Simulation summary

compound & case & method & remark & defect level (+5/+4) above E$_V$ of a-InGaZnO$_4$ [eV] \\
\hline
C on O's site with added F near the interface of amorphous SiO$_2$ on amorphous InGaZnO$_4$ (model 2) & 3.7 Å into the amorphous InGaZnO4 from interface 1 & HISS & one site in one model; one charge is only metastable; includes a wider rearrangement of the stack; an unsure charge correction; the same calculation in HSE06 missed its lab check & 5.53 \\